Calculated properties

| compound | symmetry | expt. | functional | remark | result |
|---|---|---|---|---|---|
| TaFe4Ir intermetallic | F-43m, no. 216 | - | r²SCAN | - | site magnetic moment (max.) 2.60 μB; μ_0M_s 1.49 T; modulus of the electron spin polarization P(E_F) 53 %; E(lowest non-FM order) − E(FM) 100 meV per magnetic atom |
| nickel vanadium sulfide (NiV3S6) | P-1, no. 2 | - | r²SCAN | - | site magnetic moment (max.) 1.38 μB; μ_0M_s 0.21 T; modulus of the electron spin polarization P(E_F) 100 % |
| orthorhombic La2CoO4 | Cmce | ordered moment 2.9 μB (for Co) | r²SCAN+U | - | site magnetic moment (max.) 2.48 μB; μ_0M_s 0.00 T; E(lowest non-FM order) − E(FM) -80 meV per magnetic atom |
| manganese gallium oxide (MnGa4O8) | C2/m, no. 12 | - | r²SCAN | the magnetic order is undecided | site magnetic moment (max.) 2.50 μB; μ_0M_s 0.25 T; E(lowest non-FM order) − E(FM) 0.0 meV per magnetic atom |
| ZrVCl6 | P-31c | - | r²SCAN+U+rVV10 | the magnetic order is undecided | site magnetic moment (max.) 2.45 μB; μ_0M_s 0.00 T; E(lowest non-FM order) − E(FM) 0.0 meV per magnetic atom |
| Fe3Pd8 | C2/m | - | r²SCAN | - | site magnetic moment (max.) 3.53 μB; μ_0M_s 0.90 T; modulus of the electron spin polarization P(E_F) 50 %; E(lowest non-FM order) − E(FM) 39 meV per magnetic atom |
| Fe5Ir4 intermetallic | I4/mmm, no. 139 | - | r²SCAN | - | site magnetic moment (max.) 3.33 μB; μ_0M_s 0.32 T; modulus of the electron spin polarization P(E_F) 6 %; E(lowest non-FM order) − E(FM) -28 meV per magnetic atom |
| GdMoO4Cl | C2/m, no. 12 | - | r²SCAN+U | the magnetic order is undecided | site magnetic moment (max.) 6.88 μB; μ_0M_s 0.00 T; E(lowest non-FM order) − E(FM) 0.0 meV per magnetic atom |